Simulation summary

- O vacancy with added Cl near the amorphous HfO2/amorphous In2O3 interface, in the amorphous HfO2, 2.0 Å away from interface 1: HSE (remark: one site in one model; shallow levels aren't counted; includes a wider rearrangement of the stack) stable charge state at the VBM of amorphous In2O3 3 e, equilibrium charge state at E_F = E_C in a-In2O3 1 e